DFT results

- formation of 2 O* from O2* on Ir(111) carrying 1.2 EtCp groups/nm², surface cell area 1.61 nm²: harmonic transition-state theory on optB88-vdW//rev-vdW-DF2 (remark: the same calculation in rev-vdW-DF2 missed its lab check on clean surfaces' barriers) 200 °C forward rate constant, log10(k/s⁻¹) 10.6, 300 °C forward rate constant, log10(k/s⁻¹) 11.0, 400 °C forward rate constant, log10(k/s⁻¹) 11.3, lg(k_rev/s⁻¹) at 300 °C, site-normalised, unit coverages -7.7
- monoclinic HfO2(-111) hydroxylated to 2.3 bridged and 2.3 terminal OH groups/nm², Hf atom (in Cl3Hf; bonded to 3 Cl, and to 3 O of the surface) of the adsorbed product of the step O-H* + HfCl4 → O-HfCl3* + HCl, surface coverage 0.76 nm⁻²: r2SCAN ΔSCF on r2SCAN+rVV10 geometries (remark: its lab check passed, but had no case like this; the product may have lower forms; less sure for a transition metal in a compound) ΔE_B(Hf 4f7/2) relative to the substrate line 0.65 eV, Hf 4f7/2 CLS in the initial-state approximation, relative to the substrate peak 0.53 eV, relaxation contribution to the Hf 4f7/2 chemical shift with respect to the substrate peak 0.12 eV
- C at the Σ3(112)[1-10] symmetric tilt GB in fcc Rh, boundary loaded with 1.41 solute atoms per nm²: PBEsol (remark: the same calculation in r2SCAN missed its lab check) impurity segregation energy at its preferred segregation site, relative to its preferred site in bulk rhodium (negative if bound) -0.55 eV
- isolated Be⁰–Se⁰ atom pair, lowest state identified, atoms colliding head-on, vs. initial relative kinetic energy: scalar-relativistic PBE0 (remark: not checked against measurements) minimum internuclear distance at a collision energy of 1 eV 1.429 angstrom, minimum internuclear distance at a collision energy of 3 eV 1.361 angstrom, minimum internuclear distance at a collision energy of 10 eV 1.211 angstrom, minimum internuclear distance at a collision energy of 30 eV 0.994 angstrom, minimum internuclear distance at a collision energy of 100 eV 0.715 angstrom, minimum internuclear distance at a collision energy of 300 eV 0.511 angstrom